PBEsol gives ScInAlN3 (space group I4mm) a hole effective mass (harmonic mean over directions) of 0.588 m_e. LDA predicts that a 2D sheet of cadmium fluoride (2L, parallel orientation, F eclipsing F) has an interlayer binding energy E$_b$ of the two sheets of 0.098 J/m^2.